Calculated properties

Compound; Space group; Case; Theory; Remark; Electron band mass [m_e]
monoclinic C26H16O2; No. 14; at 1 GPa; r²SCAN+D3(BJ); -; 1.20
rhombohedral BiScBa2O6; No. 148; -; hybrid DFT (HSE06); doubtful; 0.53
SrPbSn2O6; I-42m; +3% biaxial strain in the (100) plane; DFT (LDA); -; 0.45
monoclinic C6H3Cl2NO2; No. 11; at 4 GPa; r²SCAN+D3(BJ); doubtful: two programs disagree under rVV10; 1.88
monoclinic TiAlLaO5; No. 15; -3% biaxial strain in the (001) plane; hybrid DFT (HSE06); doubtful; 3.86
rhombohedral PtSn3S7Te; No. 160; +1% uniaxial strain along [0001]; DFT-PBEsol; -; 0.87
triclinic CF5NS2; No. 2; +2% biaxial strain in the (100) plane; r²SCAN+D3(BJ); -; 3.19
In3Al4As6Sb; Imm2; -; DFT-PBEsol; -; 0.05
monoclinic benzene (C6H6); -; -3% biaxial strain in the (001) plane; PBEsol+D3(BJ); -; 1.65
triclinic AgNaI6; No. 2; -; MS-PBEl; -; 1.14
MgCd2Zn4Te7; R3m; at 2 GPa; DFT-PBEsol; -; 0.09
Cu5PO4Te; P4/nmm; -; r²SCAN+D4; -; 0.29